Computed values

crystal & system & functional & remark & result \\
\hline
InGaZnO$_4$ with an amorphous structure & In atom (bonded to 6 O; to 5 O without the defect; 3.35 Å from the defect) at an O vacancy (charge +2; the missing O was bonded to 3 In and 1 Zn; nearest metals Zn at 1.7 Å, In at 2.2 Å, In at 2.3 Å, Ga at 3.1 Å and Ga at 3.3 Å) & r²SCAN & such values missed their lab check, which had only other elements; a learned potential made the glass; includes a lasting rearrangement of the glass & ¹¹⁵In NMR quadrupolar coupling parameter C_Q 209 MHz; electric-field-gradient (EFG) asymmetry η 0.41 \\
In$_2$O$_3$ with an amorphous structure & In atom (bonded to 5 O; to 6 O without the defect; 2.85 Å from the defect) at an O vacancy holding two H (charge +2; as one H on metal and a hydroxyl; the missing O was bonded to 4 In; nearest metals In at 2.1 Å, In at 2.5 Å, In at 2.8 Å, In at 2.9 Å and In at 3.5 Å) & r²SCAN & such values missed their lab check, which had only other elements; a learned potential made the glass & ¹¹⁵In NMR quadrupolar coupling parameter C_Q 183 MHz; electric-field-gradient (EFG) asymmetry η 0.53 \\
amorphous multicomponent oxide with In, Ga and Zn cations in a mole ratio of 1:1:2 & In atom (bonded to 6 O; 3.91 Å from the defect) at interstitial H (charge -1; as H on metal; nearest metals In at 1.8 Å, In at 1.9 Å, Zn at 2.2 Å, Zn at 2.9 Å and Zn at 3.2 Å) & HSE06 on r2SCAN geometries & such values missed their lab check, which had only other elements; a learned potential made the glass; usually not the lowest form at this charge; includes a lasting rearrangement of the glass & ¹¹⁵In NMR quadrupolar coupling parameter C_Q -208 MHz \\
amorphous multicomponent oxide with In, Ga and Zn cations in a mole ratio of 5:1:3 & In atom (bonded to 5 O at 2.06 to 2.22 Å), defect-free quenched configuration #4 & r2SCAN with semicore states & such values missed their lab check, which had only other elements; a learned potential made the glass; the sign means little, as η is near 1 & ¹¹⁵In NMR quadrupolar coupling parameter C_Q 297 MHz \\
amorphous multicomponent oxide with In, Ga and Zn cations in a mole ratio of 2:1:2 & In atom (bonded to 5 O; 3.27 Å from the defect) at an O vacancy holding one H (charge +1; as H on metal; the missing O was bonded to 3 In; nearest metals In at 2.1 Å, In at 2.1 Å, In at 2.6 Å, In at 3.3 Å and Zn at 3.5 Å) & HSE06 on r2SCAN geometries & such values missed their lab check, which had only other elements; a learned potential made the glass & ¹¹⁵In NMR quadrupolar coupling parameter C_Q 185 MHz \\
amorphous multicomponent oxide with In, Ga and Zn cations in a mole ratio of 1:3:6 & In atom (bonded to 6 O at 2.11 to 2.36 Å), defect-free quenched configuration #4 & r²SCAN & such values missed their lab check, which had only other elements; a learned potential made the glass & ¹¹⁵In NMR quadrupolar coupling parameter C_Q 164 MHz; electric-field-gradient (EFG) asymmetry η 0.43 \\
amorphous multicomponent oxide with In, Ga and Zn cations in a mole ratio of 10:1:1 & In atom (with a share of the trapped electrons; neighbours O at 2.08, 2.16, 2.30 and 2.34 Å; nearest metal Ga at 3.25 Å; 1.74 Å from the defect) at an O vacancy (charge 0; the missing O was bonded to 4 In; nearest metals In at 1.7 Å, In at 2.3 Å, In at 2.6 Å, In at 2.7 Å and Ga at 3.4 Å) & LAK on r2SCAN geometries & such values missed their lab check, which had only other elements; a learned potential made the glass; it may ionize in a larger cell; the sign means little, as η is near 1 & ¹¹⁵In NMR quadrupolar coupling parameter C_Q 193 MHz; electric-field-gradient (EFG) asymmetry η 0.93 \\
amorphous InGaO_x (In/Ga = 2/1) & In atom (bonded to 6 O at 2.09 to 2.34 Å), defect-free quenched configuration #1 & r2SCAN with semicore states & such values missed their lab check, which had only other elements; a learned potential made the glass & ¹¹⁵In NMR quadrupolar coupling parameter C_Q -155 MHz \\
amorphous multicomponent oxide with In, Ga and Zn cations in a mole ratio of 4:2:3 & In atom (bonded to 6 O at 2.05 to 2.48 Å), defect-free quenched configuration #6 & r2SCAN with semicore states & such values missed their lab check, which had only other elements; a learned potential made the glass & ¹¹⁵In NMR quadrupolar coupling parameter C_Q -271 MHz \\
amorphous multicomponent oxide with In, Ga and Zn cations in a mole ratio of 2:1:1 & In atom (bonded to 6 O at 2.09 to 2.34 Å), defect-free quenched configuration #3 & HSE06 on r2SCAN geometries & such values missed their lab check, which had only other elements; a learned potential made the glass & ¹¹⁵In NMR quadrupolar coupling parameter C_Q -268 MHz \\
amorphous InGaO_x (In/Ga = 3/1) & In atom (bonded to 6 O at 2.13 to 2.36 Å), defect-free quenched configuration #2 & r²SCAN & such values missed their lab check, which had only other elements; a learned potential made the glass & ¹¹⁵In NMR quadrupolar coupling parameter C_Q 190 MHz; electric-field-gradient (EFG) asymmetry η 0.87 \\
amorphous multicomponent oxide with In, Ga and Zn cations in a mole ratio of 3:1:2 & In atom (with a share of the trapped electrons; neighbours O at 2.13, 2.16, 2.23 and 2.34 Å; nearest metal Ga at 2.55 Å; 1.88 Å from the defect) at an O vacancy (charge 0; the missing O was bonded to 1 In, 1 Ga and 2 Zn; nearest metals Ga at 1.7 Å, In at 1.9 Å, Zn at 2.4 Å, Zn at 2.9 Å and Zn at 2.9 Å) & LAK on r2SCAN geometries & such values missed their lab check, which had only other elements; a learned potential made the glass; includes a lasting rearrangement of the glass; the sign means little, as η is near 1 & ¹¹⁵In NMR quadrupolar coupling parameter C_Q 359 MHz; electric-field-gradient (EFG) asymmetry η 0.94 \\
amorphous multicomponent oxide with In, Ga and Zn cations in a mole ratio of 4:1:1 & In atom (bonded to 6 O at 2.07 to 2.30 Å), defect-free quenched configuration #4 & HSE06 on r2SCAN geometries & such values missed their lab check, which had only other elements; a learned potential made the glass & ¹¹⁵In NMR quadrupolar coupling parameter C_Q 169 MHz \\
amorphous multicomponent oxide with In, Ga and Zn cations in a mole ratio of 1:3:2 & In atom (bonded to 6 O at 2.14 to 2.26 Å), defect-free quenched configuration #2 & r2SCAN with semicore states & such values missed their lab check, which had only other elements; a learned potential made the glass & ¹¹⁵In NMR quadrupolar coupling parameter C_Q 137 MHz \\
amorphous multicomponent oxide with In, Ga and Zn cations in a mole ratio of 5:1:6 & In atom (bonded to 5 O; 2.68 Å from the defect) at interstitial H (charge +1; as a hydroxyl; nearest metals Zn at 2.5 Å, Zn at 2.6 Å, In at 2.7 Å, In at 3.0 Å and Zn at 3.3 Å) & LAK on r2SCAN geometries & such values missed their lab check, which had only other elements; a learned potential made the glass & ¹¹⁵In NMR quadrupolar coupling parameter C_Q 312 MHz \\
amorphous InZnO_x (In/Zn = 5/1) & In atom (bonded to 6 O; 3.13 Å from the defect) at interstitial H (charge +1; as a hydroxyl; nearest metals In at 2.6 Å, In at 2.7 Å, In at 2.7 Å, In at 2.8 Å and In at 3.0 Å) & LAK on r2SCAN geometries & such values missed their lab check, which had only other elements; a learned potential made the glass & ¹¹⁵In NMR quadrupolar coupling parameter C_Q 340 MHz \\
amorphous multicomponent oxide with In, Ga and Zn cations in a mole ratio of 1:2:1 & In atom (with a share of the trapped electrons; neighbours O at 2.12, 2.14, 2.22, 2.31 and 2.52 Å; nearest metal Ga at 2.60 Å; 4.31 Å from the defect) at interstitial H (charge -1; as a hydroxyl; nearest metals Ga at 2.4 Å, In at 2.5 Å, Ga at 2.8 Å, Ga at 2.9 Å and In at 3.0 Å) & HSE06 on r2SCAN geometries & such values missed their lab check, which had only other elements; a learned potential made the glass; it may ionize in a larger cell; metals trap two of the electrons, and in HSE06 such forms are almost never as stable as charge +1; includes a lasting rearrangement of the glass & ¹¹⁵In NMR quadrupolar coupling parameter C_Q 342 MHz; electric-field-gradient (EFG) asymmetry η 0.60 \\
amorphous InGaO_x (In/Ga = 1/1) & In atom (neighbours O at 2.08, 2.18, 2.20, 2.31 and 2.34 Å; H at 1.81 Å; nearest metal Ga at 3.10 Å; 1.81 Å from the defect) at an O vacancy holding one H (charge +1; as H on metal; the missing O was bonded to 3 In; nearest metals In at 2.0 Å, In at 2.2 Å, In at 2.5 Å, Ga at 3.4 Å and In at 3.4 Å) & HSE06 on r2SCAN geometries & such values missed their lab check, which had only other elements; a learned potential made the glass & ¹¹⁵In NMR quadrupolar coupling parameter C_Q -212 MHz; electric-field-gradient (EFG) asymmetry η 0.54 \\